tetragonal SrMnNiAs$_{2}$ [I-4m2, no. 119] was studied in MACE-MPA-0 (machine-learned potential) (remark: doubtful: it relaxed to a cell whose proportions differ from the given one's by over 8%), where its volume equals 19.5 A^3/atom.

Within r²SCAN, Ba2FeTaO6 [P4/mmm] (on the lattice of Sr2FeTaO6) (remark: doubtful: the k-mesh, or the interpolation on it, may be too coarse) is found to have a total magnetic moment per atom of 0.47 μB/atom.

Zr2TiS2Se4 [P3m1] (+2% biaxial strain in the (0001) plane, other dimensions held) was studied in vdW-DF3-opt1 (remark: doubtful: the gap is so narrow that the bands may be crossed or inverted), where its calculated band-gap energy equals 0.11 eV.

triclinic C$_{6}$Cl$_{8}$O$_{4}$ [P-1, no. 2] (pressurized to 3 GPa) was studied in HSE06+D3, where its unit-cell edge length a equals 5.476 Å, its unit-cell edge length b equals 5.627 Å, its unit-cell parameter c equals 10.04 Å, its ρ equals 2.396 g/cm³, its average distance from each atom to its closest neighbor equals 1.492 Å and its mean first-shell distance ⟨R⟩ for the Cl site equals 1.731 Å.